With SevenNet-l3i5 (machine-learned potential), we obtain for substitutional silver on the copper site in V2CuAl (P4/mmm) (1 in 8) an energy of substitution of 0.72 eV. Calculations on the (311) surface of L12 FePd3 (Pm-3m) (3.5 Å film) with PET-OMat-S (machine-learned potential) yield a γ_surf of 1.68 J m⁻². Calculations on the (010) surface of SrCuInSe3 (P21/m) (4.0 Å film) with HISS+SOC yield a calculated bandgap of 2.91 eV. Calculations on a (100)-oriented surface of PuCu2Si2 (I4/mmm) (7.9 Å film) with PBEsol (remark: not the ground state) yield an average nearest-neighbour interatomic distance of 2.464 Å, a slab thickness between the outermost nuclei of 6.091 Å and a shortest interatomic distance of 2.317 Å. With PET-OMat-S (machine-learned potential), we obtain for a (0001)-oriented surface of Ni3AuSb8 (R-3) (10.9 Å film) a γ_surf of 0.87 J m⁻². With r²SCAN+rVV10, we obtain for a neutral K vacancy (next to 4 F and 2 H) in K3H2F (I4/mmm) (30-atom cell, from the pure elements) a formation energy E_f of 3.63 eV. With PET-OMAD-S (machine-learned potential), we obtain for a (10-10)-oriented surface of SrCa2Te3 (P-3m1) (11.8 Å film) a γ_surf of 0.87 J m⁻². With r²SCAN, we obtain for substitutional lead on the indium site in InFeF3 (Pm-3m) (1 in 8) (remark: doubtful: the cells may be in different spin or electronic states, so their differences needn't come from the stated change) a DOS near EF (about ±0.4 eV) of 0.498 states/eV per atom.